Simulation summary

We ran rSCAN on GeSi5Sn2 (Cmm2) (remark: doubtful: it includes the strain energy of another functional's geometry) and found that its formation energy per atom is 0.1 eV/atom.
When BiGaSe2Te (R3m) is calculated with r2SCAN+D3(BJ), the formation energy per atom is -0.4 eV/atom.
We ran revTPSS on HfOsSi (P-62m) (remark: doubtful: it includes the strain energy of another functional's geometry) and found that its formation energy per atom is -0.9 eV/atom.
We ran RPBE on MoW2Zr (P2/m) and found that its formation energy per atom is 0.1 eV/atom.